| crystal | method | closest atomic contact across the interface [Å] | interfacial dipole shift [eV] |
|---|---|---|---|
| Fm-3m Ag(111) on R-3m Ba3Nb2O8(0001) | r2SCAN+rVV10 | 3.16 | 1.48 |